potassium calcium bromide (KCaBr3) (Cmcm), -1.5% biaxial strain in the (001) plane; HSE06+BSE; electron–hole binding energy of the lowest direct excitonic state: 0.785 eV; lowest bright exciton energy: 4.917 eV; index of refraction n at a wavelength of 589 nm accounting for electron-hole attraction: 1.915
TiGeO4 (I-4m2), -3% biaxial strain in the (001) plane; HSE06+BSE; electron–hole binding energy of the lowest direct excitonic state: 0.438 eV; lowest bright exciton energy: 4.003 eV; index of refraction n at a wavelength of 589 nm accounting for electron-hole attraction: 2.300
ordered Ba0.5Ca0.5F2 (I4_1/amd); HSE06+BSE; electron–hole binding energy of the lowest direct excitonic state: 1.156 eV; lowest bright exciton energy: 7.735 eV; index of refraction n at a wavelength of 589 nm accounting for electron-hole attraction: 1.556
KInCl3 (potassium indium chloride) (R3), +1% biaxial strain in the (0001) plane; G0W0+BSE; electron–hole binding energy of the lowest direct excitonic state: 0.817 eV; lowest bright exciton energy: 4.038 eV; index of refraction n at a wavelength of 589 nm accounting for electron-hole attraction: 1.839